First-principles data

Within r²SCAN, GaAlAs2 (P-4m2) with C on 3.12% of the As sites (6.8×10²⁰ cm⁻³) (ordered alloy, periodic array of neutral dopants, at the undoped r2SCAN lattice) (remark: not checked against measurements) is found to have a change in the Fermi level's distance below the VBM on including SOC (rigid bands of the undoped host holding as many holes) of 0.087 eV.
Within r²SCAN, chlorine-doped cubic SrTiO$_{3}$ (space group Pm-3m), 4.17% O-site substitution, 2.1×10²¹ cm⁻³ (periodic array of neutral dopants, at the undoped r2SCAN lattice) (remark: not checked against measurements; forms that distort the whole host were lower) is found to have a change in Fermi level penetration into the conduction band caused by the spin–orbit interaction (undoped host, rigid-band model, matched electron concentration) of 0.010 eV.